Al2GaIn3As6 [Cm, monoclinic] was studied in HISS, where its calculated widest gap near the Fermi level equals 1.490 eV and its calculated gap between filled and empty levels equals 1.490 eV. Ru5Si3 [P6_3/mcm, hexagonal] was studied in r²SCAN, where its lattice constant a equals 6.846 Å and its lattice constant c equals 5.186 Å. HgCu2SiSe2Te2 [Fmm2, orthorhombic] was studied in GGA-PBEsol, where its volume equals 24.6 Å³/atom. Within LDA, BaSbAs2 [C2/m, monoclinic] is found to have a density of states within about 0.4 eV of the Fermi level of 0.151 states/eV per atom.